SrRuFeGe2 (space group I-4m2), (100) surface, 8.2 Å film
functional: PET-OMat-S (machine-learned potential)
surface formation energy: 1.23 J m⁻²

GaVO4 (gallium vanadate) (space group #63), vanadium-site Ti (Ti_V), substitution level 1/6
functional: PBEsol
substitution energy: 1.12 eV

Nb3WC4 (space group #166)
functional: HSE12
theoretical band gap Eg: 0.00 eV

WCo2Al(110) slab (space group #123), 9.6 Å thick film
functional: r2SCAN
WF: 4.73 eV